Q: What does r2SCAN give for intermetallic Y4Rh3Ir [P4/mmm]?
A: The nearest neighbours (Y–Ir) is 2.95 Å and the nearest neighbours (Y–Rh) is 2.95 Å.

Q: What does r2SCAN+rVV10 give for KAg2Br3 [Pmmn]?
A: The nearest neighbours (Ag–Br) is 2.66 Å and the nearest neighbours (K–Br) is 3.16 Å.